Simulation summary

- slab model of the orthorhombic Pca21 ZrO2 (001) surface (free-standing, 4 cation layers), polar axis c, 1×2 cell, with 1 × (O²⁻ added on the positive face and O²⁻ taken off on the negative face) per 53 Å² cell: one-shot HSE06 on r2SCAN+rVV10 orbitals and geometries (remark: not checked against measurements; it may have no barrier to the lower form; only metastable; the k-mesh can miss a band edge) depth of the bulk conduction band minimum below the vacuum level of the positive polar face 2.20 eV, electron affinity E_vac − E_C (bulk E_C, surface with negative bound polarization charge) 3.06 eV
- vacuum-separated HfO2 (100) slab containing 4 cation layers and constructed from the monoclinic structure (space group P21/c), bare: HSE06 on r2SCAN+rVV10 geometries (remark: not checked against measurements; the k-mesh can miss a band edge) electron affinity (EA) based on the bulk conduction band edge, averaged over the top and bottom surfaces 3.03 eV